PBE0@PBE run on monoclinic ordered In1.5Al0.5BN3 (space group Cm), at p = 5 GPa finished: computed band gap = 2.5 eV
HSE06 hybrid DFT run on rhombohedral Bi2Se3 (space group R-3m) finished: computed band gap = 0.6 eV [measured: band gap 0.28 eV (tetradymite type)]
DFT-LDA run on V2Se3S, sheet finished: computed band gap = 0.0 eV
PBE+D3(BJ) run on MoReS4 (space group Cm), -2.4% uniaxial strain along [010] finished: computed band gap = 0.0 eV
DFT (PBE) run on Ir2Cu3Al3 (space group P-6m2), at 2 GPa finished: computed band gap = 0.0 eV
DFT (PBEsol) run on rhombohedral LiBiPb2O6 (space group R3), -1% (0001) biaxial strain finished: computed band gap = 0.8 eV
DFT (PBE) run on trigonal ordered PbZnS1.5Te0.5 (space group P3m1) finished: computed band gap = 0.9 eV
HSE06@PBE run on K2AgBi (space group Cmcm), -0.75% uniaxial strain along [100] finished: computed band gap = 1.2 eV
DFT (PBEsol) run on cubic Cs2CuF6 (space group Fm-3m), -1.5% (001) biaxial strain finished: computed band gap = 0.0 eV
DFT (PBEsol) run on orthorhombic ordered NbAs0.5P0.5 (space group Imm2), -0.5% (001) biaxial strain finished: computed band gap = 0.0 eV
r2SCAN meta-GGA run on tetragonal Sn3PbSe2Te2 (space group I4/mmm), under biaxial strain of +3% in the (001) plane, other dimensions fixed finished: computed band gap = 0.0 eV
DFT (PBE) run on zinc-blende SiGe (space group F-43m) finished: computed band gap = 0.6 eV [measured: Si0.5Ge0.5 (alloy, amorphous): optical gap 1.45 eV (film, hydrogenated a-Si,Ge:H, about 50 at.% Ge, glow discharge, Tauc plot)]
PBE0@PBE run on rhombohedral Zn2HfSnO6 (space group R3), +0.8% (11-20) biaxial strain finished: computed band gap = 5.2 eV
rev-vdW-DF2 run on trigonal ordered SnS0.6Se1.4 (space group P3m1), -3% (0001) biaxial strain finished: computed band gap = 0.3 eV
revPBE run on cubic V6OsGe (space group Pm-3), under uniaxial strain of +3% in the [110] direction, other dimensions fixed finished: computed band gap = 0.0 eV
revPBE run on CuAl3 (space group R-3m) finished: computed band gap = 0.0 eV